Calculated properties

We ran r2SCAN+U on tetragonal perovskite potassium chromium trifluoride and found that its valence-band separation Ev1 − Ev2 within the VBM spin channel is 0.08 eV.